DFT-HSE06 predicts that Ba₂SiS₄ [No. 40] has an a-axis lattice constant of 10.16 Å, a b-axis lattice constant of 10.68 Å and a c-axis length of 7.400 Å. DFT-PBEsol gives the (11-20) surface of NaBC [P63/mmc] (4.2 Å film) a γ_surf of 1.84 J/m2. DFT-PBEsol predicts that Sc2TeSe [P-6m2] has an incompressibility of 79 GPa. DFT-HSE06 predicts that IrB (100) [No. 63] (film thickness 4.0 Å) has a density of electronic states g(E) within roughly 0.2 eV on either side of the Fermi level of 0.358 states/eV per atom. DFT-PBEsol gives Cs2RbI3 [Immm] a transverse acoustic velocity vT in polycrystalline form of 1.113 km/s and an elastic-constant Debye temperature TD of 98.32 K. DFT-r2SCAN predicts that MoCo₃Ge₄ [No. 146] has a density of electronic states g(E) within roughly 0.4 eV on either side of the Fermi level of 0.578 states/eV per atom, a spin polarization near EF of -31.73 % and a maximum spin magnetic moment on a single atom of 1.044 μ_B. DFT-HSE06 predicts that In₅GaAs₂Sb₄ (100) [No. 5] (film thickness 6.7 Å) has a calculated lowest direct bandgap of 0.884 eV. DFT (LDA) gives the (010) surface of Ag2PdF4 [P21/c] (8.7 Å film) an ionization potential of 6.22 eV. HSE12s predicts that the neutral point defect v_{Si} (site 3 of 3) in Y₂Ir₃GaSi₄ [No. 115] (supercell size: 30 atoms) (remark: doubtful: the average over energy may be far from the value at the Fermi level itself, and can even change the other way) has a density of electronic states g(E) within roughly 0.4 eV on either side of the Fermi level of 0.406 states/eV per atom. HSE12s gives the point defect Cu_{Ni} in SrNi₂F₆ [No. 162] (1 out of 6) (remark: doubtful) a calculated largest spacing between adjacent energy levels near the Fermi level of 6.536 eV. r2SCAN+rVV10 predicts that a neutral F vacancy in a sheet of YFBr2 (36-atom cell) has a net spin magnetization integrated over the cell of 1 μ_B and a maximum spin magnetic moment on a single atom of 0.076 μ_B. DFT-HSE06 predicts that the point defect Sn_{Bi} in BaBi₂Al₂O₇ [No. 155] (1 out of 8) has an a-axis lattice constant of 5.527 Å, a c-axis length of 24.25 Å, a ⟨d⟩ from the doped site to its 3 NNs of 1.964 Å and a ΔV/V (per-atom volumes) of 0.024 %. DFT-HSE06 gives a neutral Au vacancy (next to 4 Ag and 8 Au) in Au2Ag [I41/amd] (24-atom cell, Ag-rich) (remark: doubtful: it includes the strain energy of another functional's geometry) an energy of formation of 0.56 eV. r2SCAN+SOC gives the point defect Cd_{In} in Y₂IrIn [No. 123] (1 out of 8) a density of electronic states g(E) within roughly 0.4 eV on either side of the Fermi level of 0.530 states/eV per atom. DFT (LDA) gives Cd₂ZnS₂Te (010) [No. 8] (film thickness 8.3 Å) an ionization potential of 5.88 eV. HLE16 gives Cd₂Zn₃Se₂Te₃ [No. 8] an orientationally averaged effective hole mass (harmonic average) of 0.381 m₀.